Computed values

hydroxyl-terminated α-Al2O3(0001) (15.3 μ-OH/nm²), band of the bend of OH bonded to two Al (the 2nd highest in wavenumber of 4 such; 2 modes per cell) at the reacting site before the step O-H* + O-MoF5* → (O)2MoF4* + HF (earlier: MoF6 binds at O-H and loses F as HF), cell area 1.4 nm²; rev-vdW-DF2 (remark: not checked against measurements); infrared band strength per cell for out-of-plane polarisation: 130 km/mol
clean (2 × 1) Si(001) surface, band of the symmetric Ge-H stretch of GeH2 bonded to Ge and Si (one mode per cell) at the reacting site after the step Ge2H6(g) → Ge2H5* + H* (at neighbouring atoms of two dimers in one row (bare Si and bare Si)), cell area 2.4 nm²; PBEsol (remark: not checked against measurements; the product may have lower forms); infrared band strength per cell for out-of-plane polarisation: 23 km/mol
β-Si3N4(0001) covered with NH2 (6.0 nm⁻²) and NH (6.0 nm⁻²), band of the rock of NH2 bonded to Si (one mode per cell) at the reacting site after the step N-H* + SiMe3Cl → N-SiMe2Cl* + CH4, cell area 1.5 nm²; PBEsol (remark: not checked against measurements; the product may have lower forms; less sure, as it couples to atoms that were held); infrared band strength per cell for out-of-plane polarisation: 3.3 km/mol
α-cristobalite SiO2(101) surface with 4.9 single silanol groups per nm², band of the Si-O stretch of OH bonded to Si (mixed with the bend of OH bonded to Si; motion of the slab's own bonds; 3 modes per cell) at the reacting site before the step O-H* + SiPh(OMe)3 → O-SiPh(OMe)2* + MeOH, cell area 1.6 nm²; rev-vdW-DF2 (remark: not checked against measurements); infrared band strength per cell for out-of-plane polarisation: 230 km/mol
(2×1)-reconstructed Ge(100) surface with each dimer capped by one OH and one H and all OH on the same side of the row, band of the Ge-O stretch of OH bonded to Ge (one mode per cell) at the reacting site after the step O-H* + Hf(NEtMe)4 → O-Hf(NEtMe)3* + HNEtMe, cell area 1.3 nm²; r2SCAN+rVV10 (remark: not checked against measurements; this method's intensities are noisy on Si and Ge, and weak ones by twofold or more; the product may have lower forms); infrared band strength per cell for out-of-plane polarisation: 13 km/mol
bare AlN(10-10), band of the symmetric N-C stretch of CH3 bonded to N (mixed with the rock of CH3 bonded to N; one mode per cell) at the reacting site after the step SiMe3(NMe2) → SiMe3* + NMe2*, cell area 0.9 nm²; r2SCAN+rVV10 (remark: not checked against measurements; the product may have lower forms); infrared band strength per cell for out-of-plane polarisation: 15 km/mol
OH-covered monoclinic HfO2(-111) (2.3 terminal OH nm⁻², 2.3 bridging OH nm⁻²), band of the O-H stretch of hydrogen-bonded OH bonded to two Hf (the higher in wavenumber of 2 such; one mode per cell) at the reacting site after the step O-H* + WF6 → O-WF5* + HF, cell area 1.3 nm²; PBEsol (remark: not checked against measurements; the product may have lower forms; rough, from few k-points); in-plane IR intensity per cell (x + y): 1200 km/mol
Si0.5Ge0.5(100)-(2×1) with the single dangling bond of every dimer atom passivated by H, band of the rock of CH3 bonded to N (the 3rd highest in wavenumber of 3 such; 6 modes per cell) at the reacting site after the step Si-H* + Hf(NMe2)4 → Si-Hf(NMe2)3* + HNMe2, cell area 1.2 nm²; PBEsol (remark: not checked against measurements; one random arrangement of the alloy; the product may have lower forms; rough, from few k-points); in-plane IR intensity per cell (x + y): 12 km/mol